Task: estimate the HSE06 on r²SCAN geometries result for an O atom (bonded to 2 In and 1 Zn at 1.87 to 2.16 Å) in amorphous InGaZnO4 of low density (5.24 g/cm³) (defect-free, quenched sample 7) (remark: such values missed their lab check; a learned potential made the glass).
Answer: ¹⁷O quadrupole coupling constant (C_Q) 4.80 MHz